{"formula": "BaZnSn(11-20) surface", "sg": "P63/mmc", "case": "4.6 Å film", "xc": "PBEsol", "CBM depth below vacuum [eV]": 2.81}
{"formula": "YGaN2(11-20) surface", "sg": "P3m1", "case": "5.3 Å film", "xc": "rSCAN", "CBM depth below vacuum [eV]": 2.57}